{"formula": "cation-codoped polar orthorhombic HfO2 containing Mg (6.25% of cation sites) and Ta (12.5% of cation sites)", "case": "fully relaxed, one Hf26Ta4Mg2O64 special quasirandom structure (SQS), single-domain, x_1 along the long axis and x_3 along P, with P referenced to fluorite", "xc": "hybrid DFT (HSE06)", "remark": "not checked against measurements", "piezoelectric stress constant e33 [C m⁻²]": -1.46, "piezoelectric stress constant e31 [C m⁻²]": -2.56, "piezoelectric stress constant e32 [C m⁻²]": -1.57, "piezoelectric stress constant e15 [C m⁻²]": -0.40, "piezoelectric stress constant e24 [C m⁻²]": 0.49}
{"formula": "ZrO2 (polar orthorhombic Pca2₁) doped with Ga on 6.25% of the cation sublattice and charge-balanced by vacancies on 1.56% of O sites", "case": "(001)-oriented film, ε = +2% (biaxial), one Zr30Ga2O63 special quasirandom structure, monodomain, x1 along the long cell axis, x3 along P referenced to fluorite", "xc": "DFT (PBEsol)", "remark": "not checked against measurements", "piezoelectric stress constant e33 [C m⁻²]": -1.80, "piezoelectric stress constant e31 [C m⁻²]": -2.32, "piezoelectric stress constant e32 [C m⁻²]": -1.90, "piezoelectric stress constant e15 [C m⁻²]": -0.47, "piezoelectric stress constant e24 [C m⁻²]": 0.85}
{"formula": "ferroelectric orthorhombic phase of ZrO2 with 12.5% Ge on cation sites, the dopants in a cluster of adjacent sites", "case": "fully relaxed Zr28Ge4O64 supercell, single-domain, x_1 along the long axis and x_3 along P, with P referenced to fluorite", "xc": "hybrid DFT (HSE06)", "remark": "not checked against measurements", "piezoelectric stress constant e33 [C m⁻²]": -1.88, "piezoelectric stress constant e31 [C m⁻²]": -2.40, "piezoelectric stress constant e32 [C m⁻²]": -1.70, "piezoelectric stress constant e15 [C m⁻²]": -0.51, "piezoelectric stress constant e24 [C m⁻²]": 0.51}
{"formula": "Hf0.25Zr0.75O2 (polar orthorhombic Pca2₁) doped with Sc on 6.25% of the cation sublattice and charge-balanced by vacancies on 1.56% of O sites", "case": "fully relaxed, one Zr23Hf7Sc2O63 special quasirandom structure (SQS), single-domain, x_1 along the long axis and x_3 along P, with P referenced to fluorite", "xc": "hybrid DFT (HSE06)", "remark": "not checked against measurements", "piezoelectric stress constant e33 [C m⁻²]": -1.17, "piezoelectric stress constant e31 [C m⁻²]": -1.68, "piezoelectric stress constant e32 [C m⁻²]": -1.54, "piezoelectric stress constant e15 [C m⁻²]": -0.27, "piezoelectric stress constant e24 [C m⁻²]": 0.59}
{"formula": "wurtzite Al0.67Sc0.33N with 16.7% B on the cation sublattice", "case": "(0001) film, biaxial strain ε = 0%, one Al24Sc16B8N48 quasirandom cell, no domain walls", "xc": "r²SCAN+rVV10", "remark": "not checked against measurements", "piezoelectric stress constant e33 [C m⁻²]": 2.50, "piezoelectric stress constant e31 [C m⁻²]": -0.65, "piezoelectric stress constant e15 [C m⁻²]": -0.18, "piezoelectric stress constant e31,f of a clamped thin film [C m⁻²]": -2.18}
{"formula": "wurtzite-phase AlN in which arsenic occupies 4.17% of the anion positions", "case": "fully relaxed Al48N46As2 supercell, single-domain", "xc": "DFT (PBEsol)", "remark": "not checked against measurements", "piezoelectric stress constant e33 [C m⁻²]": 1.49, "piezoelectric stress constant e31 [C m⁻²]": -0.54, "piezoelectric stress constant e15 [C m⁻²]": -0.32, "piezoelectric stress constant e31,f of a clamped thin film [C m⁻²]": -0.97}
{"formula": "Zn0.67Mg0.33O (wurtzite), Zr content 2.08% of cation sites, compensating cation vacancies 2.08% of cation sites", "case": "cell and ions relaxed to zero stress, one Zn30Mg16ZrO48 SQS cell, single ferroelectric domain", "xc": "hybrid DFT (HSE06)", "remark": "not checked against measurements", "piezoelectric stress constant e33 [C m⁻²]": 1.60, "piezoelectric stress constant e31 [C m⁻²]": -0.51, "piezoelectric stress constant e15 [C m⁻²]": -0.37, "piezoelectric stress constant e31,f of a clamped thin film [C m⁻²]": -1.49}
{"formula": "AlN (wurtzite), Zr content 6.25% of cation sites, compensating cation vacancies 2.08% of cation sites", "case": "(0001) film, biaxial strain ε = -2%, one Al44Zr3N48 quasirandom cell, no domain walls", "xc": "DFT (r2SCAN)", "remark": "not checked against measurements", "piezoelectric stress constant e33 [C m⁻²]": 1.99, "piezoelectric stress constant e31 [C m⁻²]": -0.78, "piezoelectric stress constant e15 [C m⁻²]": -0.42, "piezoelectric stress constant e31,f of a clamped thin film [C m⁻²]": -1.43}
{"formula": "wurtzite Al0.75Sc0.25N with B on 4.17% of the cation sites", "case": "stress-free, one quasi-random Al34Sc12B2N48 cell, single domain", "xc": "DFT (PBEsol)", "remark": "not checked against measurements", "piezoelectric stress constant e33 [C m⁻²]": 2.39, "piezoelectric stress constant e31 [C m⁻²]": -0.72, "piezoelectric stress constant e15 [C m⁻²]": -0.24, "piezoelectric stress constant e31,f of a clamped thin film [C m⁻²]": -2.11}
{"formula": "wurtzite GaN with 33.3% Y on the cation sublattice", "case": "(0001) film, biaxial strain ε = -3%, one Ga32Y16N48 quasirandom cell, no domain walls", "xc": "r²SCAN+rVV10", "remark": "not checked against measurements", "piezoelectric stress constant e33 [C m⁻²]": 1.00, "piezoelectric stress constant e31 [C m⁻²]": -0.85, "piezoelectric stress constant e15 [C m⁻²]": -0.72, "piezoelectric stress constant e31,f of a clamped thin film [C m⁻²]": -1.32}
{"formula": "polar o-HfO2 (Pca2_1) with a cation sublattice that is 6.25% W and 3.12% vacant, the vacancies compensating the W", "case": "fully relaxed, one Hf29W2O64 special quasirandom structure (SQS), single-domain, x_1 along the long axis and x_3 along P, with P referenced to fluorite", "xc": "r²SCAN+rVV10", "remark": "not checked against measurements", "piezoelectric stress constant e33 [C m⁻²]": -1.59, "piezoelectric stress constant e31 [C m⁻²]": -2.19, "piezoelectric stress constant e32 [C m⁻²]": -1.62, "piezoelectric stress constant e15 [C m⁻²]": -0.31, "piezoelectric stress constant e24 [C m⁻²]": 0.51}
{"formula": "HfO2 (polar orthorhombic Pca2₁) doped with Ca on 3.12% of the cation sublattice and charge-balanced by vacancies on 1.56% of O sites", "case": "(111)-oriented film, ε = -1% (biaxial), one Hf31CaO63 special quasirandom structure, monodomain, x1 along the long cell axis, x3 along P referenced to fluorite", "xc": "DFT-LDA", "remark": "not checked against measurements", "piezoelectric stress constant e33 [C m⁻²]": -1.55, "piezoelectric stress constant e31 [C m⁻²]": -0.93, "piezoelectric stress constant e32 [C m⁻²]": -1.39, "piezoelectric stress constant e15 [C m⁻²]": -0.09, "piezoelectric stress constant e24 [C m⁻²]": 0.67}